At the DFT (PBE) level, Y2GeSiO7 in Cm, #8 ((010)-plane biaxial strain: +0.75%) shows a lattice parameter a of 7.033 Å, a lattice constant b of 9.077 Å, a lattice constant c of 4.930 Å, a ρ_calc of 4.216 g/cm3, a mean distance to the closest neighbouring atom of 1.798 Å and a shortest bond length from Ge to its first coordination sphere of 1.756 Å.